First-principles data

CdCuF4 (I4/mcm, no. 140), element: Cu / r²SCAN+U+V / average Hubbard interaction ⟨U⟩ by the linear-response (LR) method at the r2SCAN level: 6.61 eV / average metal–ligand intersite Hubbard V from linear response (r2SCAN): 1.55 eV
CrO6TbTe (P-31c, no. 163), element: Cr / r²SCAN+U+V / average Hubbard interaction ⟨U⟩ by the linear-response (LR) method at the r2SCAN level: 6.05 eV / average metal–ligand intersite Hubbard V from linear response (r2SCAN): 1.01 eV